Simulation summary

Al1 C1 Zr3 (Cmcm, No. 63) was studied in r2SCAN meta-GGA, where its density ρ equals 5.70 g/cm^3, its E_compound − E_competing phases equals 2 meV/atom, its atomization energy per atom equals 6.34 eV per atom and its density of states at the Fermi level equals 0.67 per eV per atom.
hydroxyl topaz (Al₂SiO₄(OH)₂) (Pna2₁, No. 33) was studied in r2SCAN meta-GGA, where its density ρ equals 3.37 g/cm^3, its E_compound − E_competing phases equals 25 meV/atom and its atomization energy per atom equals 5.67 eV per atom. When Al2SiO4(OH)2 (topaz-OH) is measured, the density is 3.37 g/cm³.